First-principles data

Formula  Symmetry  Case  expt.  Functional  Remark  Result
zinc molybdenum oxide (ZnMoO4)  P2/c  Rh incorporated on the Mo sublattice, substituted fraction x = 1/4  -  BLYP  doubtful: it includes the strain energy of another functional's geometry  energy of substitution 7.02 eV
ordered InAs0.8Sb0.2  Cm  neutral As vacancy (site 1 of 2), pure-element reservoirs, 30-atom supercell  -  vdW-DF-C09  doubtful: it includes the strain energy of another functional's geometry  defect formation enthalpy ΔH_f 2.27 eV
Sc4PtNi2Au intermetallic  R-3m  (10-10)-oriented surface, d_slab = 6.6 Å  -  PBEsol  -  D(E) averaged from about 0.2 eV below to about 0.2 eV above E_F 0.775 states/eV per atom
ZrTi2O6  C2  neutral Zr interstitial, 36-atom cell, from the pure elements  -  LDA  doubtful: it includes the strain energy of another functional's geometry  defect formation enthalpy ΔH_f 0.39 eV
Cr2Se2ClI  Pmm2  2D slab, 1L  -  rVV10  doubtful  ionization potential 6.28 eV
(10-10) PbSnPo2 surface  R-3m  d_slab = 8.0 Å  -  optB88-vdW  -  electron affinity χ 4.01 eV
Nb2PdAl3 intermetallic  P63/mmc  Hf incorporated on the Nb sublattice, substituted fraction x = 1/12  -  PBEsol  -  energy of substitution -0.15 eV
Fe3Sn7  Im-3m  neutral Fe vacancy, 40-atom cell, Sn-rich  -  LDA  -  defect formation enthalpy ΔH_f 0.42 eV
TiZn6  R-3m  -  -  HSE06  -  calculated E_gap 0.00 eV
La6YS8  I4/mmm  neutral S vacancy (6-fold site), 30-atom cell  -  HSE06  -  D(E) averaged from about 0.4 eV below to about 0.4 eV above E_F 0.315 states/eV per atom
SrZn2Al6 intermetallic  P4/mmm  neutral antisite Sr on the Al sublattice (site 1 of 3), 36-atom supercell  -  HSE03  -  D(E) averaged from about 0.4 eV below to about 0.4 eV above E_F 0.369 states/eV per atom
Mg3MoN4  C2/m  (110) surface, 11.2 Å film  -  TASK  -  electron affinity χ 1.41 eV
mercury zinc sulfide (HgZn2S3)  P3m1  (11-20)-oriented surface, d_slab = 9.7 Å  -  LDA  -  calculated minimum direct band gap 1.734 eV
strontium beryllium phosphide (Sr2BeP2)  Cmc21  (100)-oriented surface, d_slab = 5.9 Å  -  PBEsol  -  surface energy σ 0.90 J/m2
K2SrSnBr6  R3  Te substituting for Br (site 2 of 2), 8.33% Te  -  DSH  -  calculated largest spacing between adjacent energy levels near the Fermi level 2.692 eV; calculated E_LUMO − E_HOMO 2.269 eV; net spin magnetization integrated over the cell 1 μB; maximum local spin moment 0.288 μB
Mg2ScSbO6  R3  neutral O vacancy (site 2 of 2), pure-element reservoirs, 40-atom supercell  -  PBEsol  -  defect formation enthalpy ΔH_f 4.75 eV
Ba2Sr4Bi3O2  I4/mmm  -  -  PBEsol  -  ΔH_f -1.59 eV per atom
(100) Li2EuGeS4 surface  I-42m  d_slab = 6.5 Å  -  HSE06  -  electron affinity χ 3.64 eV
ordered GaTe0.375Se0.625  Cm  neutral interstitial Cu, pure-element reservoirs, 32-atom supercell  -  SevenNet-l3i5+D3(BJ) (machine-learned potential)  -  defect formation enthalpy ΔH_f 0.86 eV
FeCo4Ni8 intermetallic  C2/m  (110)-oriented surface, d_slab = 9.5 Å  -  HSE06  -  calculated E_gap 0.00 eV
W4Mo5 intermetallic  I4/mmm  (110)-oriented surface, d_slab = 6.7 Å  -  EAM (force field)  -  surface energy σ 2.29 J/m2
SiSSe  C2/m  As incorporated on the S sublattice, 6.25% As doping  -  LDA  -  net spin magnetization integrated over the cell 1 μB; maximum local spin moment 0.735 μB
magnesium orthogermanate (Mg2GeO4)  Fd-3m  Cd incorporated on the Mg sublattice, substituted fraction x = 1/16  Mg2GeO4 (spinel, Fd-3m): optical gap = 5.1 eV (film, spectroscopic ellipsometry)  HSE06  -  calculated largest spacing between adjacent energy levels near the Fermi level 4.674 eV; calculated E_LUMO − E_HOMO 4.674 eV
CsNa2H2F  Immm  neutral Na vacancy, 30-atom supercell  -  r2SCANh  doubtful: the moment doesn't fit the electron count, so bands are partly filled on this k-mesh  calculated largest spacing between adjacent energy levels near the Fermi level 3.437 eV; calculated E_LUMO − E_HOMO 0.000 eV; net spin magnetization integrated over the cell 0.750 μB; maximum local spin moment 0.061 μB